DFT results

## Hf0.5Zr0.5O2:(La,W) in the polar Pca2₁ phase, on 12.5% and 6.25% of cation sites respectively, fully relaxed Hf13Zr13La4W2O64 supercell, one special quasi-random structure
r2SCAN+rVV10 results
mean static dielectric constant at fixed strain: 28.1
ε_aa(0) at fixed strain, a being the long axis: 22.0
static dielectric constant along b at fixed strain: 32.1
static relative permittivity ε_r along the polar c-axis at constant strain: 30.2

## Al,F-codoped monoclinic ZrO2 (P21/c) with Al on 6.25% of cation sites and F on 3.12% of anion sites, fully relaxed Zr30Al2O62F2 supercell, one special quasi-random structure
DFT-r2SCAN results
mean static dielectric constant at fixed strain: 20.1
smallest principal component of the clamped static dielectric tensor: 16.4
median principal value of the static relative permittivity tensor, constant strain: 21.1
maximum principal value of the clamped static dielectric tensor (constant strain): 22.7

## Zr-doped monoclinic HfO2 (P21/c) with 50% of cation sites substituted, fully relaxed Hf16Zr16O64 supercell, one special quasi-random structure
DFT-HSE06 results
mean static dielectric constant at fixed strain: 18.1
smallest principal component of the clamped static dielectric tensor: 15.2
median principal value of the static relative permittivity tensor, constant strain: 18.6
maximum principal value of the clamped static dielectric tensor (constant strain): 20.4

## Ga-doped, O-deficient tetragonal ZrO2 (P42/nmc) with Ga on 6.25% of cation sites and compensating vacancies on 1.56% of O sites, epitaxially strained to the (111) plane of the polar phase at -3% biaxial strain, in its own lowest-energy orientation, single Zr30Ga2O63 SQS
DFT-PBEsol results
remark: the same calculation in r2SCAN+rVV10 missed its lab check; the tetragonal cell is distorted, and is tetragonal only on average
mean static dielectric constant at fixed strain: 34.8
strain-clamped static relative permittivity normal to the film, c axis at about 55° to the normal: 42.1
smallest principal component of the clamped static dielectric tensor: 19.6
median principal value of the static relative permittivity tensor, constant strain: 34.2
maximum principal value of the clamped static dielectric tensor (constant strain): 50.6

## rutile TiO2, (100) film strained 50% of the way to the lattice of SnO2, space group Pnn2, the ideal rutile cell's axes, single domain at 0 K and fixed strain
DFT (LDA) results
remark: the same calculation in r2SCAN+rVV10 missed its lab check; the cell is polar, so this may be a frozen ferroelectric's response; undoped rutile TiO2 comes out much too soft
average total (electronic + ionic) dielectric constant: 103
out-of-plane static dielectric constant: 93.7
total (electronic + ionic) dielectric constant along a: 93.7
b-axis static dielectric constant: 132
static dielectric constant along c: 84.7

## polar Pca2₁ phase of ZrO2 with 12.5 cat.% La and compensating vacancies on 3.12% of O sites, (111) film, in-plane biaxial strain 0%, a single quasi-random Zr28La4O62 configuration
DFT-r2SCAN results
remark: not checked against measurements; the polar phase is strongly distorted
mean static dielectric constant at fixed strain: 30.8
ε_⊥ (static, normal to the film plane, fixed strain): 27.9
mean electronic dielectric constant: 4.91
ε_aa(0) at fixed strain, a being the long axis: 24.3
static dielectric constant along b at fixed strain: 32.2
static relative permittivity ε_r along the polar c-axis at constant strain: 35.8

## monoclinic (P21/c) Hf0.5Zr0.5O2 with Lu on 6.25% of the cation sites and compensating vacancies on 1.56% of the O sites, clamped to the polar phase's (001) plane at +2% biaxial strain, in its own lowest orientation, one quasi-random Hf15Zr15Lu2O63 cell
DFT-PBEsol results
remark: not checked against measurements
mean static dielectric constant at fixed strain: 19.0
ε_zz(0) at fixed strain, z along the film normal, long and twofold axes perpendicular to z: 21.4
mean electronic dielectric constant: 5.04
smallest principal component of the clamped static dielectric tensor: 16.3
median principal value of the static relative permittivity tensor, constant strain: 19.5
maximum principal value of the clamped static dielectric tensor (constant strain): 21.4

## m-ZrO2 (P21/c) with Ge on 6.25% of cation sites, arranged so the dopants fill neighbouring cation planes in turn, the planes normal to the polar phase's b axis, Zr30Ge2O64 supercell, cell shape and volume relaxed to zero stress
r2SCAN+rVV10 results
mean static dielectric constant at fixed strain: 19.3
smallest principal component of the clamped static dielectric tensor: 16.3
median principal value of the static relative permittivity tensor, constant strain: 19.8
maximum principal value of the clamped static dielectric tensor (constant strain): 21.7

## Si-doped monoclinic (P21/c) ZrO2 with 12.5% of the cation sites substituted, the dopants filling adjacent cation planes in turn, normal to the polar phase's c axis, Zr28Si4O64 supercell, cell shape and volume relaxed to zero stress
DFT (LDA) results
remark: the monoclinic phase is strongly distorted
mean static dielectric constant at fixed strain: 19.7
smallest principal component of the clamped static dielectric tensor: 16.8
median principal value of the static relative permittivity tensor, constant strain: 19.1
maximum principal value of the clamped static dielectric tensor (constant strain): 23.4

## Y-doped monoclinic HfO2 (P21/c) with Y on 12.5% of cation sites and charge-compensating vacancies on 3.12% of O sites, epitaxially strained to the (001) plane of the polar phase at 0% biaxial strain, in its own lowest-energy orientation, single Hf28Y4O62 SQS
DFT-PBEsol results
remark: not checked against measurements
mean static dielectric constant at fixed strain: 17.9
out-of-plane static dielectric constant (constant strain, long axis parallel to the film normal, twofold axis perpendicular to it): 15.7
mean electronic dielectric constant: 4.83
smallest principal component of the clamped static dielectric tensor: 15.5
median principal value of the static relative permittivity tensor, constant strain: 18.8
maximum principal value of the clamped static dielectric tensor (constant strain): 19.5

## La/Cl co-substituted rutile TiO2 (2 Ti-site La and 2 O-site Cl per 8 f.u.), energetically most favorable arrangement found, no external stress, P1 space group, axes of the rutile parent cell with a ≤ b, single-domain fixed-cell response at 0 K
DFT-PBEsol results
remark: the same calculation in r2SCAN+rVV10 missed its lab check; the rutile cell is probably only metastable; the rutile cell is partly reconstructed; undoped rutile TiO2 comes out much too soft
average total (electronic + ionic) dielectric constant: 27.7
total (electronic + ionic) dielectric constant along a: 29.7
b-axis static dielectric constant: 29.6
static dielectric constant along c: 23.7

## polar Pca2₁ phase of ZrO2 with 6.25 cat.% La and compensating vacancies on 1.56% of O sites, (001) film, in-plane biaxial strain +2%, a single quasi-random Zr30La2O63 configuration
DFT (LDA) results
remark: not checked against measurements
mean static dielectric constant at fixed strain: 27.7
ε_⊥ (static, normal to the film plane, fixed strain): 29.1
mean electronic dielectric constant: 5.44
ε_aa(0) at fixed strain, a being the long axis: 23.5
static dielectric constant along b at fixed strain: 30.5
static relative permittivity ε_r along the polar c-axis at constant strain: 29.1

## Dy-doped, O-deficient anatase TiO2 (2 Dy_Ti + 1 V_O in 16 f.u.), lowest arrangement found, stress-free, space group Pm, the ideal anatase cell's axes a ≤ b, single domain at 0 K and fixed strain
DFT (LDA) results
remark: the same calculation in r2SCAN+rVV10 missed its lab check; the anatase cell is probably only metastable; a very soft mode makes the permittivity uncertain along one axis; functionals disagree on whether it's polar; the cell is polar, so this may be a frozen ferroelectric's response
average total (electronic + ionic) dielectric constant: 65.8
total (electronic + ionic) dielectric constant along a: 131
b-axis static dielectric constant: 42.7
static dielectric constant along c: 23.2

## Ga/Ta co-doped tetragonal ZrO2 (P42/nmc) with 6.25% Ga and 6.25% Ta on the cation sites, fully relaxed Zr28Ga2Ta2O64 supercell, one special quasi-random structure
DFT-PBEsol results
remark: the same calculation in r2SCAN+rVV10 missed its lab check; the cell is held, and may deform if free
mean static dielectric constant at fixed strain: 55.1
smallest principal component of the clamped static dielectric tensor: 19.0
median principal value of the static relative permittivity tensor, constant strain: 69.3
maximum principal value of the clamped static dielectric tensor (constant strain): 77.0

## Y-doped, O-deficient tetragonal ZrO2 (P42/nmc) with Y on 6.25% of cation sites and compensating vacancies on 1.56% of O sites, epitaxially strained to the (111) plane of the polar phase at -3% biaxial strain, in its own lowest-energy orientation, single Zr30Y2O63 SQS
DFT (LDA) results
remark: the same calculation in r2SCAN+rVV10 missed its lab check
mean static dielectric constant at fixed strain: 30.8
strain-clamped static relative permittivity normal to the film, c axis at about 55° to the normal: 36.5
smallest principal component of the clamped static dielectric tensor: 21.9
median principal value of the static relative permittivity tensor, constant strain: 29.7
maximum principal value of the clamped static dielectric tensor (constant strain): 40.9

## Al-doped, O-deficient anatase TiO2 (2 Al_Ti + 1 V_O in 8 f.u.), lowest arrangement found, (101) film at +2% biaxial strain, space group P-1, the ideal anatase cell's axes, single domain at 0 K and fixed strain
DFT-PBEsol results
remark: the same calculation in r2SCAN+rVV10 missed its lab check; for one orientation of the dopants
average total (electronic + ionic) dielectric constant: 19.5
out-of-plane static dielectric constant: 15.3
total (electronic + ionic) dielectric constant along a: 16.1
b-axis static dielectric constant: 23.8
static dielectric constant along c: 18.7

## monoclinic (P21/c) Hf0.5Zr0.5O2 with Si on 6.25% of the cation sites, clamped to the polar phase's (111) plane at -2% biaxial strain, in its own lowest orientation, one quasi-random Hf15Zr15Si2O64 cell
DFT-r2SCAN results
remark: not checked against measurements; the monoclinic phase is strongly distorted
mean static dielectric constant at fixed strain: 22.0
clamped static ε_⊥, with the long axis at approx. 55° and the twofold axis at approx. 55° to the film normal and the normal within its acute angle: 20.3
mean electronic dielectric constant: 4.62
smallest principal component of the clamped static dielectric tensor: 16.0
median principal value of the static relative permittivity tensor, constant strain: 21.9
maximum principal value of the clamped static dielectric tensor (constant strain): 28.2

## SrTiO3 (perovskite), (110) film clamped to the lattice of BaSnO3, space group Cc, pseudocubic axes a ≤ b, single domain at 0 K and fixed strain
r2SCAN+rVV10 with PBEsol's Born charges and ε∞ results
remark: this method missed its lab check; the cell is polar, so this may be a frozen ferroelectric's response; omits the quantum motion that keeps real SrTiO3 non-polar
average total (electronic + ionic) dielectric constant: 43.8
out-of-plane static dielectric constant: 39.1
total (electronic + ionic) dielectric constant along a: 47.5
b-axis static dielectric constant: 47.5
static dielectric constant along c: 36.6

## Ga/Ta co-doped tetragonal Hf0.5Zr0.5O2 (P42/nmc) with 6.25% Ga and 6.25% Ta on the cation sites, fully relaxed Hf14Zr14Ga2Ta2O64 supercell, one special quasi-random structure
DFT (LDA) results
remark: the same calculation in r2SCAN+rVV10 missed its lab check; the cell is held, and may deform if free; functionals disagree widely
mean static dielectric constant at fixed strain: 54.0
smallest principal component of the clamped static dielectric tensor: 19.3
median principal value of the static relative permittivity tensor, constant strain: 65.9
maximum principal value of the clamped static dielectric tensor (constant strain): 76.7

## polar Pca2₁ phase of ZrO2 with 9.38 cat.% Mg and compensating vacancies on 4.69% of O sites, fully relaxed Zr29Mg3O61 supercell, one special quasi-random structure
r2SCAN+rVV10 results
remark: a more distorted form of the stress-free polar phase is lower
mean static dielectric constant at fixed strain: 28.1
ε_aa(0) at fixed strain, a being the long axis: 21.3
static dielectric constant along b at fixed strain: 25.8
static relative permittivity ε_r along the polar c-axis at constant strain: 37.1

## La-doped, O-deficient tetragonal Hf0.75Zr0.25O2 (P42/nmc) with La on 12.5% of cation sites and compensating vacancies on 3.12% of O sites, fully relaxed Hf21Zr7La4O62 supercell, one special quasi-random structure
r2SCAN+rVV10 results
remark: this method missed its lab check; the tetragonal cell is distorted, and is tetragonal only on average; nearer to cubic than to tetragonal
mean static dielectric constant at fixed strain: 31.1
smallest principal component of the clamped static dielectric tensor: 27.7
median principal value of the static relative permittivity tensor, constant strain: 28.3
maximum principal value of the clamped static dielectric tensor (constant strain): 37.3

## ZrO2:(Sc,Ta) in the polar Pca2₁ phase, on 6.25% and 6.25% of cation sites respectively, fully relaxed Zr28Sc2Ta2O64 supercell, one special quasi-random structure
DFT (LDA) results
mean static dielectric constant at fixed strain: 24.7
ε_aa(0) at fixed strain, a being the long axis: 21.5
static dielectric constant along b at fixed strain: 27.0
static relative permittivity ε_r along the polar c-axis at constant strain: 25.6

## Pca2_1 HfO2:(Al,Gd) with 3.12% Al and 3.12% Gd on the cation sublattice and 1.56% charge-compensating V_O on the O sublattice, fully relaxed Hf30AlGdO63 supercell, one special quasi-random structure
DFT (LDA) results
mean static dielectric constant at fixed strain: 21.3
ε_aa(0) at fixed strain, a being the long axis: 18.6
static dielectric constant along b at fixed strain: 23.2
static relative permittivity ε_r along the polar c-axis at constant strain: 22.0

## perovskite CaTiO3 with 5 Ti replaced by Hf in a supercell of 8 formula units, one stress-free quasi-random supercell, space group: P1, pseudocubic axes: a ≤ b ≤ c, single domain, temperature: 0 K, strain: fixed
DFT (LDA) results
remark: the same calculation in r2SCAN+rVV10 missed its lab check; the cell is polar, so this may be a frozen ferroelectric's response; r2SCAN+rVV10 overestimates undoped CaTiO3's permittivity
average total (electronic + ionic) dielectric constant: 38.2
total (electronic + ionic) dielectric constant along a: 45.1
b-axis static dielectric constant: 36.7
static dielectric constant along c: 32.9